Ce4CO3 in R-3m; r2SCAN meta-GGA; heat of formation -2.4 eV atom⁻¹
Ce3Cd2As6 in P-1, No. 2; r2SCAN meta-GGA; heat of formation -1.0 eV atom⁻¹
CaRhPtGe2 in I-4m2, No. 119; r2SCAN meta-GGA; heat of formation -0.8 eV atom⁻¹
Zr4SiC2 in Cmcm, No. 63; r2SCAN meta-GGA; heat of formation -0.9 eV atom⁻¹
Na3Ce2MnS6 in C2/m, No. 12; r2SCAN meta-GGA; heat of formation -1.8 eV atom⁻¹
Mn4Ga2CN in P-3m1, No. 164; r2SCAN meta-GGA; heat of formation -0.3 eV atom⁻¹
Sc3Ir2CuAl3 in P-62m, No. 189; r2SCAN meta-GGA; heat of formation -0.8 eV atom⁻¹
Ca2Cu4GeAs3 in P-4m2, No. 115; r2SCAN meta-GGA; heat of formation -0.6 eV atom⁻¹
YNiF5 in C2/c, No. 15; r2SCAN+U; heat of formation -3.5 eV atom⁻¹
Rh2ZrTe3 in P2_1/m, No. 11; r2SCAN+rVV10; heat of formation -0.6 eV atom⁻¹
CaFe2Si4O12 in C2, No. 5; r2SCAN+U; heat of formation -2.8 eV atom⁻¹
C6H18Cl3InO3S3 in P-1, No. 2; r2SCAN+rVV10; heat of formation -0.5 eV atom⁻¹
Ti5CrSb2 in I4/mcm; r2SCAN meta-GGA; heat of formation -0.4 eV atom⁻¹
C5H4O2 in Pna2_1, No. 33; r2SCAN+rVV10; heat of formation -0.3 eV atom⁻¹
Rb2PdTe3O12 in R-3m, No. 166; r2SCAN meta-GGA; heat of formation -1.2 eV atom⁻¹
Rb2KAuO2 in Pnnm, No. 58; r2SCAN+rVV10; heat of formation -1.1 eV atom⁻¹
TlAuI3 in C2/m; r2SCAN+rVV10; heat of formation -0.3 eV atom⁻¹
Ba2FeIr3O12 in R-3m, No. 166; r2SCAN meta-GGA; heat of formation -1.5 eV atom⁻¹
Fe2Pt9Cu in P4/mmm, No. 123; r2SCAN meta-GGA; heat of formation -0.2 eV atom⁻¹
Hf2Zr3TaN6 in C2/m; r2SCAN meta-GGA; heat of formation -1.8 eV atom⁻¹
KCo2ScCl8 in C2/m, No. 12; r2SCAN+U+rVV10; heat of formation -1.6 eV atom⁻¹
C15 CuBe2; r2SCAN meta-GGA; heat of formation -0.1 eV atom⁻¹
Mn2Fe3Al3 in Immm, No. 71; r2SCAN meta-GGA; heat of formation -0.2 eV atom⁻¹
CoAu2Zn8 in Immm, No. 71; r2SCAN meta-GGA; heat of formation -0.1 eV atom⁻¹
Ba2Rh3Sn5 in Ibam; r2SCAN meta-GGA; heat of formation -0.6 eV atom⁻¹
Cu5ZnGe in C2/c, No. 15; r2SCAN meta-GGA; heat of formation 0.0 eV atom⁻¹
Ti8C5 in R-3m, No. 166; r2SCAN meta-GGA; heat of formation -0.8 eV atom⁻¹
Os3Al2Si3 in P-1; r2SCAN meta-GGA; heat of formation -0.5 eV atom⁻¹
ordered Ni3Ga0.75Al0.25 in P4/mmm, No. 123; r2SCAN meta-GGA; heat of formation -0.3 eV atom⁻¹
Li6MnBr8 in Fm-3m, No. 225; r2SCAN+U; heat of formation -1.6 eV atom⁻¹
CsAu3Se2 in P-3m1; r2SCAN+rVV10; heat of formation -0.5 eV atom⁻¹
Mg4ZrPt15 in P4/mmm, No. 123; r2SCAN meta-GGA; heat of formation -0.7 eV atom⁻¹